First-principles data

Compound	Space group	System	Functional	Remark	Result
P1 S4 V1	P-1, triclinic	neutral sulfur self-interstitial, 36-atom cell	rVV10	-	spin polarisation in the vicinity of the Fermi level 1.50 %
Cr1 Cu2 S8 Ti3	R-3m, rhombohedral	neutral chromium-on-titanium antisite, 28-atom cell	r²SCAN	not the ground state; doubtful	spin polarisation in the vicinity of the Fermi level -13.66 %; net spin magnetic moment per cell 8.379 μB